OFR2 run on orthorhombic lanthanum cerium copper oxide La3CeCu2O8 (space group Amm2), at 6 GPa finished: spin polarization ratio near the Fermi energy = 13.81 %, largest on-site spin moment = 0.107 μB
MACE-MPA-0 (machine-learned potential) run on tetragonal lanthanum gallium oxide La4Ga2O (space group I4/mmm) finished: V/N = 27 Å³ per atom
HSE run on trigonal CrV2S4Se2 (space group P3m1) (remark: doubtful: the run may have ended in a false, metastable or unconverged electronic or spin state) finished: largest on-site spin moment = 1.105 μB
GAM run on tetragonal intermetallic Nb3MoRu2 (space group P4/mmm) finished: K0 = 223 GPa